DFT results

Q: What does DFT-LDA give for Ba3SrAu4Sn2 in C2 (remark: doubtful: it includes the strain energy of another functional's geometry)?
A: The enthalpy of mixing ΔH_mix from the Immm end members Ba2Au2Sn and Sr2Au2Sn is 5.901 meV/atom.